Simulation summary

Calculations on the gas-phase dissociative electron attachment e⁻ + dmp → (CH3)2NCH2CH2CH + H⁻ (parent molecule: 3-dimethylaminopropyl radical) with CCSD(T)//ωB97X-D3(BJ) (remark: not checked against measurements; a ground state's spin is unsure) yield a 0 K thermochemical limit for the reaction of 3.88 eV. Calculations on Al-doped polar orthorhombic (Pca2_1) ZrO2 with Al on 6.25% of cation sites, compensating vacancies on 1.56% and uncompensated vacancies on 3.12% of the O sites (zero pressure, single Zr30Al2O61 SQS realization, uniform (no nucleation or domain walls) switching via Pbcm with through-plane O displacement past the cations) with r2SCAN+rVV10 yield a V/N_cation at the transition state of 32.52 Å³ and a computed electronic band gap (at the transition state) of 1.30 eV. With r2SCAN + T-matrix and Boltzmann transport, we obtain for Nb on Ga's site in ZnInGaO4 (R3m) (ordered model, charge +2, no free-carrier scattering, averaged over directions) (remark: this method missed its lab check on dopants that give free carriers; the defect's scattering is probably a little low; the real, disordered material conducts heat much less well) a threshold defect concentration (10% decrease in lattice thermal conductivity κ_lat, 300 K) of 9e+19 cm^-3. With r2SCAN+rVV10, we obtain for germanium (100) surface, initially bare with p(2×2) buckled dimers, with 4.7 × 10¹⁴ F atoms/cm² adsorbed (surface unit cell of 1.28 nm²) (remark: this method missed its lab check on level shifts) a vacuum potential energy step change from the unmodified surface, relative to the deep-slab potential of 1.68 eV. With RPBE//r2SCAN+rVV10, we obtain for the reaction Hacac → C5H7O2* + H* (by C-H scission, with further changes of bonds; Hacac = acetylacetone (enol)) on bare platinum(111) (1.07 nm² surface unit cell) (remark: not checked against measurements; its electronic state is in doubt; other bonds change too) a ΔE_rxn (separated reactants → adsorbed products) of 0.34 eV. Calculations on (1,3-cyclohexadiene)(p-cymene)ruthenium adsorbed on amorphous HfO2 with 6.7×10¹⁴ OH/cm² (1.19 nm² surface unit cell) with r2SCAN+rVV10 (remark: not checked against measurements; one patch of a glass that a learned potential made) yield an E_ads of the molecule (negative = bound) of -1.44 eV. With r2SCAN+rVV10, we obtain for perovskite SrHfO3 with 1 Ga_Hf and 1 Ta_Hf substitutions in 8 formula units (most stable configuration found, fully relaxed, P-1 symmetry, pseudocubic a ≤ b ≤ c) (remark: not checked against measurements) an a-axis length of 4.039 Å, a unit-cell edge length b of 4.041 Å, a lattice parameter c of 4.049 Å, a cell volume per formula unit of 66.09 Å³, a ⟨B–X–B⟩ angle (B = octahedral cation, X = bridging anion) of 160.4 deg and a maximum angular distortion of the unit cell from 90° of 0.1 deg. With r2SCAN+rVV10, we obtain for isolated Pd adatom on an unsupported InSe monolayer a favored charge state with the Fermi energy at the gap centre of 0.00 e.